## the reaction Hf(CH3O)(MeCp)2(NH2)* → Hf(MeCp)2(NH2)* + CH3O* on Hf/N-terminated HfN(100)
rev-vdW-DF2 results
Hf-O distance in the transition state (breaking bond): 3.48 Å
magnitude of the transition state's imaginary frequency (rigid slab): 102 cm-1
net Bader charge on the adsorbate in the transition state: -0.79 e
zero-point correction to the forward barrier: 0.02 eV